Computed values

formula; symmetry; method; remark; E − E(Pmm2 ordering) [meV/atom]
ordered InAs0.25Sb0.75; Pc, no. 7; TM; doubtful: it includes the strain energy of another functional's geometry; 0.069